Task: estimate the HSE06 result for an extra carbon atom in an interstitial position near the Al₂O₃/SiC(0001) boundary (4H polytype) (0.7 Å into the amorphous Al2O3 from interface 1, the Si face, (0001), of 4H-SiC against Al2O3, bonded to 1 C + 3 Si at charge +2, bonded to 4 Si at charge -2) (remark: one site in one model; its depth differs with its charge; this method missed its lab check).
Answer: isotropic C-13 hyperfine parameter of the atom with the largest spin population, charge +1 179.3 MHz

Task: estimate the RPBE//rev-vdW-DF2 result for the reaction Si3H8* → SiH3SiH2* + SiH3* on Ru/Si-terminated CsCl-type RuSi(110) precovered with 3.1 PF3 per nm² (supercell area of 0.97 nm²) (remark: an adsorbate has partly split; the saddle has no imaginary mode on a rigid slab; the barrier may be too low, as DFT didn't follow the whole path).
Answer: reverse barrier height, Eb,rev, from products at infinite separation on the surface 2.08 eV

Task: estimate the HSE06 result for fluorine interstitial near the heterointerface of an amorphous HfO₂ film on amorphous InGaZn₄O₇ (distance to interface 1 = 4.6 Å, in a-HfO₂, CN(Hf) = 2 at q = +1, CN(Hf) = 3 at q = -1) (remark: one site in one model; includes a wider rearrangement of the stack; involves a charge at which the stack's own anions bond to each other; its depth differs with its charge; this method missed its lab check).
Answer: disproportionation energy U_eff for 2 D^q → D^(q+1) + D^(q−1), q = 0 -0.39 eV

Task: estimate the HISS result for a single oxygen vacancy near the interface between (100)-oriented orthorhombic HfO₂ and the amorphous SiO₂ beneath it (0.6 Å from interface 1 in a-SiO₂, coordinated by 1 Hf and 1 Si) (remark: one site in one model; the carrier is trapped on other atoms nearby; not converged with the cell's size; the same calculation in HSE06 missed its lab check).
Answer: (0/-2) charge transition level above the VBM of orthorhombic HfO₂ 6.17 eV

Q: What does HSE06 on r²SCAN geometries give for an O atom (bonded to 2 Ga and 1 Zn; 2.62 Å from the defect) at interstitial H (charge -1; as H on metal; nearest metals Zn at 1.7 Å, Ga at 1.7 Å, Ga at 2.7 Å, Zn at 2.8 Å and Zn at 3.1 Å) in Ga-Zn-O in the amorphous phase (Ga:Zn at. ratio 1:2) (remark: such values missed their lab check; a learned potential made the glass; usually not the lowest form at this charge)?
A: The ¹⁷O quadrupolar coupling constant C_Q is 5.88 MHz.

Task: estimate the r²SCAN result for an undercoordinated Ge site (one dangling bond, three bonds to Ge) occupied by Sb instead of Ge near the interface between a film of GeO₂ and its Ge(001) substrate (1.4 Å from interface 2 on the Ge side) (remark: one site in one model; shallow levels aren't counted).
Answer: stable charge state throughout the Ge band gap 0.00 e

Task: estimate the PBEsol result for the band of the O-C stretch of CH3 bonded to O (one mode per cell) at the reacting site before the step OMe* → H2C=O* + H* (earlier: OMe is adsorbed alone) on clean Mo(110) surface (1.1 nm² surface cell) (remark: such values missed their lab check in r2SCAN+rVV10).
Answer: harmonic frequency 1007 cm^-1

Q: What does r²SCAN+rVV10 give for a surface W atom (bonded to O and 10 W, and to F of the adsorbate; 1.2 Å below the adsorbate-free surface's top heavy atom; one of 3 alike) beside reacted MoF6 (split into F5Mo (on O and W) and F (on W)) on 0.5 ML O(3-fold hollow)/W(110)-(2×1) (surface coverage 0.88 nm⁻²) (remark: other products may be lower)?
A: The interatomic distance between bonded W and O atoms is 2.04 Å, the minimum bond distance r_min(W–W) is 2.62 Å, the longest W–W bond length is 3.16 Å and the substrate–adsorbate bond distance d(W–F) is 2.11 Å.

Task: estimate the rev-vdW-DF2 result for the band of the Si-O stretch of OH bonded to Si (mixed with the bend of OH bonded to Si; motion of the slab's own bonds; the higher in wavenumber of 2 such; one mode per cell) at the reacting site before the step O-SiMe3* + SiH2Cl2 → O-SiH2Cl* + SiMe3Cl (earlier: SiMe3(NMe2) binds at O-H and loses NMe2 as HNMe2) on alpha-cristobalite SiO₂ (101) surface carrying 4.9 × 10¹⁴ single silanols/cm² (1.6 nm² surface cell).
Answer: bond length averaged over the stretching bonds 1.645 Å

Q: What does LAK on r²SCAN geometries give for an O atom (bonded to 1 In, 1 Ga and 1 Zn; 3.02 Å from the defect) at an O vacancy with one H 2.8 Å away (charge -1; as H on metal; the missing O was bonded to 2 Ga and 2 Zn; the metals nearest to the vacant site are Ga at 1.5 Å, Ga at 1.6 Å, Zn at 2.5 Å, Zn at 2.8 Å and Ga at 3.6 Å) in low-density amorphous InGaZnO₄ (5.24 g/cm³) (remark: such values missed their lab check; a learned potential made the glass; metals trap two of the electrons, and in HSE06 such forms are almost never as stable as charge +1; the sign means little, as η is near 1)?
A: The ¹⁷O quadrupolar coupling constant C_Q is -3.98 MHz.

Q: What does r²SCAN give for N on S's site next to Ta on Mo's site in 2H-MoS2 [P63/mmc] (2H polytype, at the measured lattice, charge -1, Cs symmetry, local vibrational mode: the highest of 3, mainly a stretch of Ta-N)?
A: The harmonic vibrational frequency is 606 cm^-1 and the harmonic vibrational frequency with the defect's ¹⁴N replaced by ¹⁵N is 588 cm^-1.

Q: What does LDA give for polar orthorhombic (Pca21) HfO2 with Al on 12.5% of the cation sites, Si on 6.25% of the cation sites and compensating vacancies on 3.12% of the O sites (stress-free, one quasi-random Hf26Al4Si2O62 cell, uniform polarization reversal with the polar and spacer layers swapping roles) (remark: not checked against measurements; includes an atom's hop to another site)?
A: The energy of the polarization-reversed state with respect to the starting state, for a fixed dopant arrangement is -31.7 meV per formula unit and the Ps = ΔP/2 along the c axis is 42.3 μC/cm².

Q: What does HSE06 give for the O site occupied by Cl in a stack of amorphous ZrO₂ between two TiN(001) contacts with an extra 5.2 O per nm² (mixed Ti/Zr site (1 Ti, 2 Zr), 2.1 Å from the electrode's outermost plane at interface 1, 8.6×10¹³ cm⁻²) (remark: one site in one model; includes a wider rearrangement of the stack; not checked against measurements)?
A: The formation energy with EF at the electrode Fermi level, relative to Cl₂ and O₂ molecules is 3.33 eV.

Q: What does harmonic transition-state theory on RPBE//rev-vdW-DF2 give for the reaction CH3CH(CH3)CH3* → CH3CH(CH2)CH3* + H* on Al/Cu-terminated η2-CuAl(001) (axes b < c < a)?
A: The log₁₀(k_−1/s⁻¹), reverse step, per site with θ = 1 for each reacting adsorbate, T = 300 °C is 0.5 and the base-10 logarithm of the reactive sticking coefficient at 300 °C is -18.0.

Q: What does LAK on r²SCAN geometries give for an O atom (bonded to 1 Ga and 2 Zn; 3.91 Å from the defect) at an O vacancy holding one H (charge +1; as H on metal; the missing O was bonded to 2 Ga and 1 Zn; nearest metals Ga at 1.7 Å, Zn at 3.0 Å, Ga at 3.0 Å, Ga at 3.2 Å and Ga at 3.5 Å) in amorphous Ga-Zn oxide (Ga:Zn = 2:1) (remark: such values missed their lab check; a learned potential made the glass; includes a lasting rearrangement of the glass; the sign means little, as η is near 1)?
A: The ¹⁷O quadrupolar coupling constant C_Q is 3.57 MHz.

Q: What does optB86b-vdW on r²SCAN geometries give for Al on Nb's site in NbSi2 [P6222] (rich limits set by the pure elements or spontaneous vacancies, ignoring other compounds) (remark: not checked against measurements)?
A: The heat of solution of bulk aluminum at the Nb-rich limit is 3.07 eV and the heat of solution of bulk aluminum at the Si-rich limit is 1.47 eV.

Q: What does HSE06 give for Si on Hf's site next to Si on Hf's site in HfZrO4 [Pc] (polar orthorhombic phase, Hf and Zr in alternate (001) planes, charge -1, spin 1/2, about C1 symmetry, nucleus: Zr with 8 O at 2.15 to 2.62 Å, with the most spin) (remark: hardly checked against measurements for such a metal; this charge is never the stable one; the orbital term is left out, and may be large; the isotropic part lacks core polarization)?
A: The axial hyperfine parameter b of ⁹¹Zr (defined by A∥ = a + 2b) is -20.5 MHz.

Q: What does ωB97M-V/SMD//B3LYP-D4 give for the aqueous cleavage of the Si-N bond of Si(NH2)3-NH2 (a cluster model of silicon nitride) by acid hydrolysis with H3O⁺ (4 further explicit waters, etchant at 1 mol/L, associative path) (remark: this method missed its lab check)?
A: The relative free energy of the product complex (PC) at 25 °C, with the sum of the isolated reactants set to zero is -132.2 kJ/mol.

Task: estimate the DD-PBE0 on HSE06 geometries result for a S-vacancy complex (S_C–V_C) in C [Fd-3m] (spin-1/2 defect with charge -1 in a roughly D3d configuration).
Answer: summed spin population Σρ(C) 0.83 electrons and summed spin population Σρ(S) 0.17 electrons

Q: What does HSE06 give for O interstitial near the SiO₂–Si(001) interface (interface 1, 0.4 Å deep in Si, 2 bonded Si neighbours when charged +2, 2 when charged -2) (remark: one site in one model; one charge is only metastable; includes a wider rearrangement of the stack; the defect moves or rebonds away from this site; its depth differs with its charge; this method missed its lab check)?
A: The charge transition level above the Si VBM for +2 → +1, at the fixed geometry of the initial charge state is 0.38 eV, the E(q = +1, geometry of q = +2) − E(q = +1, relaxed geometry) is 0.47 eV and the mass-weighted structural difference between the equilibrium geometries in charge states +2 and +1 is 3.0 amu^½ Å.

Task: estimate the r²SCAN molecular dynamics result for one impact of a neutral 5 eV O atom on bare TiN(100) surface (perpendicular impact aimed 0.1 Å from the highest Ti atom, trajectory 0.10 Å from an Ti 0.2 Å deep and 0.10 Å from an N 2.2 Å deep, slab temperature 0 K, depth increasing into the slab from zero at the host's highest atom, negative above it) (remark: the total energy wasn't well conserved; one trajectory, not a mean).
Answer: ΔE_pot at 1.1 fs -0.34 eV, ΔE_pot at 8.7 fs -1.62 eV, ΔE_pot at 15.4 fs -4.40 eV, ΔE_pot at 22.5 fs 4.39 eV, ΔE_pot at 25.3 fs -2.13 eV and ΔE_pot at 33.6 fs -1.55 eV

Task: estimate the r²SCAN+rVV10//rev-vdW-DF2 result for (CH₃)₃CN(a) → CH₃C(CH₂)(CH₃)N(a) + H(a) on Si-terminated t-MoSi₂(112) predosed to a coverage of 7.3 N atoms/nm² (supercell area of 1.24 nm²) (remark: the same calculation in rev-vdW-DF2 missed its lab check on clean surfaces' barriers; the surface itself rearranges; an adsorbed state may be short-lived; the layer has a lower arrangement that the search missed; may include a further rebuilding of the surface).
Answer: reaction barrier measured from the adsorbed reactant 1.77 eV

Task: estimate the HSE06-D3(BJ)//r²SCAN+rVV10 result for the reaction O-Hf(NMe2)3* + O → O-HfO(NMe2)2* + NMe2 (ligand's substitution by a radical; following O-H* + Hf(NMe2)4 → O-Hf(NMe2)3* + HNMe2; the grafted Hf is bonded to two O of the surface) on monoclinic HfO₂(-111) with hydroxyl coverages of 2.3 OH/nm² (terminal) and 2.3 OH/nm² (bridging) (1.31 nm² supercell) (remark: not checked against measurements).
Answer: energy of the separated products relative to the separated reactants -0.82 eV

Task: estimate the harmonic transition-state theory on rev-vdW-DF2 result for AlH₃(N(CH₃)₃)* → AlH₃* + N(CH₃)₃* on the Al-terminated Ni₂Al₃(10-11) surface (remark: this method missed its lab check on barriers; the barrier may be too low, as DFT didn't follow the whole path).
Answer: log10 of the forward rate constant in s⁻¹ at 200 °C 3.4, log10 of the forward rate constant in s⁻¹ at 300 °C 5.3, log10 of the forward rate constant in s⁻¹ at 400 °C 6.5, log₁₀(k_−1/s⁻¹), reverse step, per site with θ = 1 for each reacting adsorbate, T = 300 °C 4.9 and base-10 logarithm of the reactive sticking coefficient at 300 °C 0.0